formula; case; functional; remark; result
bare W(110) surface; "(diisopropylamino)silane adsorbed on a full inhibitor layer of aniline (bound by aniline → C6H6N* + ½ H2; 2.7 per nm²), less one molecule per cell,, surface cell area 1.48 nm², p = 10 Pa"; transition-state theory on optB88-vdW//r2SCAN+rVV10; "not checked against measurements; with estimated vibrations"; log10 of the equilibrium fractional coverage by the intact molecule, ignoring reactions (250 °C) 0.0
amorphous SiO2 with 4.1 OH per nm²; "HfCl4 adsorbed on a full inhibitor layer of octylphosphonic acid (bound by OctPO3H2 + OH* → PC8H18O3* + H2O; 4.1 per nm²), less one molecule per cell,, 1.45 nm² cell"; transition-state theory on rev-vdW-DF2//r2SCAN+rVV10; "not checked against measurements; it binds more strongly between the inhibitors; one patch of a glass that a learned potential made; rates may be too high at low temperature; the reference layer relaxed to a lower form; the slab has a lower form; with estimated vibrations"; "Arrhenius activation energy of molecular desorption (250 °C) 0.45 eV; log10 of the rate constant of molecular desorption in s⁻¹ (150 °C) 11.1; log10 of the rate constant of molecular desorption in s⁻¹ (250 °C) 12.2; log10 of the rate constant of molecular desorption in s⁻¹ (350 °C) 12.9"
bare Ru(0001) surface; "reaction Hf(NMe2)4 → Hf(NMe2)3* + NMe2* (Hf(NMe2)4 = tetrakis(dimethylamido)hafnium) at a full inhibitor layer of 1-octanethiol (bound by OctSH → C8H17S* + ½ H2; 5.7 per nm²), surface cell area 1.57 nm², p = 10 Pa"; transition-state theory on r2SCAN+rVV10; "not checked against measurements; from a constrained structure, not a true saddle; the final products' energy is unknown; with estimated vibrations"; "log10 of the net rate per site in s⁻¹, ignoring competing reactions (150 °C) -115.6; log10 of the net rate per site in s⁻¹, ignoring competing reactions (250 °C) -94.8; log10 of the net rate per site in s⁻¹, ignoring competing reactions (350 °C) -80.6"
bare cubic TaN(100), distorted; "reaction Hf(NMe2)4 → Hf(NMe2)3* + NMe2* (Hf(NMe2)4 = tetrakis(dimethylamido)hafnium) at a full inhibitor layer of aniline (bound by aniline → C6H6N* + ½ H2; 3.9 per nm²), 1.54 nm² cell, gas at 10 Pa"; transition-state theory on r2SCAN+rVV10; "not checked against measurements; a structure isn't fully relaxed; from a constrained structure, not a true saddle; its electronic state is in doubt; the ideal slab's distortion is peculiar to this cell; with estimated vibrations"; "log10 of the prefactor of the reaction from the adsorbed state in s⁻¹ (250 °C) 8.4; log10 of the rate constant of the reaction from the adsorbed state in s⁻¹ (250 °C) -31.4"
amorphous HfO2 with 6.7 OH/nm²; "reaction C3H7O* + H2O → iPrOH + OH* at a full inhibitor layer of isopropanol (bound by iPrOH + OH* → C3H7O* + H2O; 5.0 per nm²), surface cell area 1.19 nm², p = 10 Pa"; transition-state theory on HSE06-D3(BJ)//r2SCAN+rVV10; "r2SCAN+rVV10 missed its lab check on layers' densities and losses; an unconfirmed saddle; one patch of a glass that a learned potential made; other bonds change too; the loss may only thin the layer; the product isn't quite the equation's; the top comes before the co-reactant splits; with estimated vibrations"; "log10 of the net rate per site in s⁻¹, ignoring competing reactions (150 °C) 0.3; log10 of the net rate per site in s⁻¹, ignoring competing reactions (250 °C) 0.8; log10 of the net rate per site in s⁻¹, ignoring competing reactions (350 °C) 1.2; log10 of the net rate per site in s⁻¹, ignoring competing reactions (450 °C) 1.6"
bare TiN(100) slab; "tricarbonyl(1,3-cyclohexadiene)ruthenium adsorbed on a full inhibitor layer of ethanol (bound by EtOH → C2H5O* + ½ H2; 6.7 per nm²), less one molecule per cell,, surface cell area 1.78 nm², p = 10 Pa"; transition-state theory on r2SCAN+rVV10; "not checked against measurements; with estimated vibrations"; log10 of the equilibrium fractional coverage by the intact molecule, ignoring reactions (250 °C) -8.1
product state of O-H* + Ru(EtCp)(dmpd) → O-Ru(EtCp)* + Hdmpd on a-Al2O3 at 7.2 OH nm⁻²; H2 adsorbed, surface cell area 1.11 nm²; rev-vdW-DF2//r2SCAN+rVV10; "not checked against measurements; a bond of the adsorbed molecule is much longer than in the gas; one patch of a glass that a learned potential made; the slab has a lower form"; molecular adsorption energy (negative if bound) -0.15 eV
bare Cu(111); "reaction [C3H2N2]H* + Ru(EtCp)2 → [C3H2N2]Ru(EtCp)* + EtCpH (Ru(EtCp)2 = bis(ethylcyclopentadienyl)ruthenium) at a full inhibitor layer of imidazole (bound by imidazole → C3H3N2* + ½ H2; 6.1 per nm²), 1.48 nm² cell"; r2SCAN+rVV10; "not checked against measurements; from a constrained structure, not a true saddle"; "transition-state energy (relative to the separated reactants) 4.77 eV; activation barrier (from the adsorbed state) 5.45 eV"
NH2/NH-terminated amorphous Si3N4 (4.3 NH2/nm², 4.3 NH/nm²); "reaction N-H* + Hf(NMe2)4 → N-Hf(NMe2)3* + HNMe2 (Hf(NMe2)4 = tetrakis(dimethylamido)hafnium) at a full inhibitor layer of 1,2-ethanedithiol (bound by ethanedithiol + NH2* → C2H5S2* + NH3; 3.4 per nm²), surface cell area 1.16 nm²"; r2SCAN+rVV10; "an unconfirmed saddle; one patch of a glass that a learned potential made; the reference layer relaxed to a lower form; the slab has a lower form"; "reacting H-N distance at the transition state (shorter of two) 1.05 Å; reacting H-N distance at the transition state (longer of two) 1.75 Å; reacting Hf-N distance at the transition state (shorter of two) 2.30 Å; reacting Hf-N distance at the transition state (longer of two) 3.13 Å"
wz-CoO(0001) with 5.7 bridging OH nm⁻², as a model of the native oxide on cobalt; "reaction O-[C6H11]* + MoCl5 → O-MoCl4* + [C6H11]Cl* at a full inhibitor layer of 3-hexyne (bound by hexyne + H* → C6H11*; 2.8 per nm²), surface cell area 1.40 nm²"; rev-vdW-DF2//r2SCAN+rVV10; "not checked against measurements; a higher saddle may lie on the way; an unconfirmed saddle; other bonds change too; the adsorbed precursor is ionized, so this holds only at about one per cell; this method nearly closes the oxide's gap"; activation barrier (from the adsorbed state) 2.65 eV
hydroxylated monoclinic ZrO2(-111), with 4.5 bridging OH per nm², carrying the product of O-H* + MoO2Br2 → O-MoO2Br* + HBr; reaction MoO2Br* + H2 → (MoO2Br·H2)* (with its H-H bond parted), surface cell area 1.33 nm²; ωB97M-V//r2SCAN+rVV10; not checked against measurements; "activation barrier (from the adsorbed state) 1.89 eV; transition-state energy (relative to the separated reactants) 1.69 eV"
hydroxylated wurtzite ZnO(0001), with 5.6 bridging OH per nm²; "reaction Ru(EtCp)2 → Ru(EtCp)* + EtCp* (Ru(EtCp)2 = bis(ethylcyclopentadienyl)ruthenium) at a full inhibitor layer of aniline (bound by aniline + OH* → C6H6N* + H2O; 4.9 per nm²), 1.44 nm² cell"; r2SCAN+rVV10; "not checked against measurements; from a constrained structure, not a true saddle; the polar slab has an unscreened field"; "transition-state energy (relative to the separated reactants) 8.85 eV; activation barrier (from the adsorbed state) 9.63 eV; shift of the transition-state energy by the inhibitor (inhibited less uninhibited surface, each at its best site) 8.43 eV"
bare Mo(110) surface; "reaction CoCp(CO)2 → C7H4CoO2* + H* (by C-H scission; CoCp(CO)2 = dicarbonyl(cyclopentadienyl)cobalt), surface cell area 1.12 nm²"; r2SCAN+rVV10; this method missed its lab check on barriers; transition-state energy (relative to the separated reactants) -4.05 eV
amorphous Ta2O5 with 4.7 OH per nm², carrying the product of O-H* + Ru(cymene)(chd) → O-Ru(cymene)(chd·H)*; reaction Ru(cymene)(chd·H)* + H2 → RuH(cymene)(chd·H)* + H* (with that H on an atom that held the fragment), 1.27 nm² cell, gas at 10 Pa; transition-state theory on optB88-vdW//r2SCAN+rVV10; "not checked against measurements; a by-product's leaving isn't counted; a lower path may exist; a product has no bond to the surface, and might desorb; one patch of a glass that a learned potential made; other bonds change too; the product can fall back, so it assumes a further step that takes 1 s; the slab has a lower form; with estimated vibrations"; "log10 of the net rate per site in s⁻¹, ignoring competing reactions (150 °C) -8.2; log10 of the net rate per site in s⁻¹, ignoring competing reactions (250 °C) -8.1; log10 of the net rate per site in s⁻¹, ignoring competing reactions (350 °C) -8.6; log10 of the net rate per site in s⁻¹, ignoring competing reactions (450 °C) -8.9"
H/4H-SiC(0001) (one H on every first-layer Si); reaction Si-H* + Ru(PhEt)(Et-chd) → Si-Ru(Et-chd)(PhEt·H)* (Ru(PhEt)(Et-chd) = (1-ethyl-1,4-cyclohexadiene)(ethylbenzene)ruthenium), surface cell area 0.98 nm², p = 10 Pa; transition-state theory on optB88-vdW//r2SCAN+rVV10; "r2SCAN+rVV10 missed its lab check on sticking probabilities; a higher saddle may lie on the way; a lower path may exist; crowded by its periodic images; on the hexagonally stacked one of this polytype's two terraces; the product can fall back, so it assumes a further step that takes 1 s; with estimated vibrations"; "log10 of the net rate per site in s⁻¹, ignoring competing reactions (150 °C) -31.1; log10 of the net rate per site in s⁻¹, ignoring competing reactions (250 °C) -27.7; log10 of the net rate per site in s⁻¹, ignoring competing reactions (350 °C) -25.4; log10 of the net rate per site in s⁻¹, ignoring competing reactions (450 °C) -23.7"
Ru(0001) surface covered by disordered RuO2 with 3.8 OH/nm² (Ru native-oxide model); "reaction C4H12NOSi* + H2 → C4H13NOSi + H* at a full inhibitor layer of bis(dimethylamino)dimethylsilane (bound by SiMe2(NMe2)2 + H* → SiC4H12N* + C2H7N; 1.9 per nm²), surface cell area 1.57 nm²"; r2SCAN+rVV10; "one patch of a glass that a learned potential made; the reference surface relaxed to a lower form; the surface rearranged as it relaxed"; "H-O distance at the transition state (a bond that the reaction forms) 2.19 Å; H-H distance at the transition state (a bond that the reaction breaks) 0.76 Å; O-Ru distance at the transition state (a bond that the reaction breaks, shorter of two) 1.95 Å; O-Ru distance at the transition state (a bond that the reaction breaks, longer of two) 3.20 Å; lower bound on the transition state's imaginary frequency 61 cm-1; zero-point correction to the transition-state energy (relative to the separated reactants) 0.09 eV"